compound & case & theory & remark & result \\
\hline
α-cristobalite SiO$_{2}$(101) with 4.9 single Si-OH groups per nm² & reaction O-MoCl4* + H2O + H2O → O-MoCl3(OH)* + HCl + H2O (co-reactant's ligand exchange; following O-H* + MoCl5 → O-MoCl4* + HCl; the grafted Mo is bonded to one O of the surface), 1.63 nm² cell & r²SCAN+rVV10 & - & zero-point correction to the co-adsorption energy of both molecules before reaction 0.21 eV; change in the reaction energy on including ZPE, for separated reactants going to separated products -0.05 eV \\
GaN(0001), with three F for every four top Ga atoms & etch step *GaF2 + *N + HF(g) + H2O(g) → *GaF2-F + *N-H + H2O(g) (HF splitting its H-F bond over GaF2 and N, with H2O as the proton's relay), 1.05 nm² cell & r²SCAN+rVV10 & the polar slab has an unscreened field & ZPE correction to the coadsorption energy of the two reactant molecules before reaction 0.21 eV \\
Si(111) covered by 1 ML H (one per top Si atom) & etch step (*Si)SiCl3 + HF(g) + H2O(g) → *SiH + H2O(g) + SiCl3F(g) (HF breaking the last Si-Si back bond, with H2O as the proton's relay), 1.15 nm² cell & r²SCAN+rVV10 & - & ZPE correction to the coadsorption energy of the two reactant molecules before reaction 0.15 eV; zero-point correction to ΔE$_{r}$, non-interacting reactants to non-interacting products 0.01 eV \\
fluorinated bixbyite In2O3(111), with 3.4 bridging F per nm² & etch step *InF2 + *O + HF(g) + HF(g) → *InF2-F + *O-H + HF(g) (HF splitting its H-F bond over InF2 and O, with a second HF as the proton's relay), 1.78 nm² cell & r²SCAN+rVV10 & - & ZPE correction to the coadsorption energy of both molecules before reaction 0.15 eV; ZPVE term in ΔE$_{r}$ (sep. reactants → sep. products) 0.11 eV \\
hydroxylated m-HfO$_{2}$(-111) with 2.3 terminal OH and 2.3 μ-OH per nm² & etch step *Hf + *OH + HF(g) + NH3(g) → *Hf-F + H2O(g) + NH3(g) (HF turning OH into H2O, with NH3 as the proton's relay), 1.31 nm² cell & r²SCAN+rVV10 & - & ZPE correction to the coadsorption energy of the two reactant molecules before reaction 0.21 eV; zero-point correction to ΔE$_{r}$, non-interacting reactants to non-interacting products 0.00 eV \\
a-Si$_{3}$N$_{4}$ with 4.3 NH$_{2}$/nm² and 4.3 NH/nm² & etch step (*N)3Si(NH2) + HF(g) + H2O(g) → (*N)3SiF + H2O(g) + NH3(g) (HF replacing NH2, with H2O as the proton's relay), at the Si that starts bonded to N at 1.72, N at 1.75, N at 1.77 and N at 1.77 Å, whose 1.72 Å bond breaks, 1.16 nm² cell & r²SCAN+rVV10 & one patch of a glass that a learned potential made; one site of one small amorphous model; the surface is metastable, as it has a lower form & ZPE correction to the coadsorption energy of both molecules before reaction 0.19 eV \\
Si0.5Ge0.5(100)-(2×1), with one H on each dimer atom & etch step (*Ge)2Si(OH)2 + H2O(g) + H2O(g) → (*Ge)Si(OH)3 + *GeH + H2O(g) (H2O breaking the Si-Ge back bond, with a second H2O as the proton's relay; once the site has reacted with 1 H2O), at the Si that starts bonded to O at 1.64, O at 1.65, Ge at 2.38 and Ge at 2.39 Å, whose 2.38 Å bond breaks, 1.22 nm² cell & r²SCAN+rVV10 & one random arrangement of the alloy & ZPE correction to the coadsorption energy of both molecules before reaction 0.21 eV; ZPVE term in ΔE$_{r}$ (sep. reactants → sep. products) 0.01 eV \\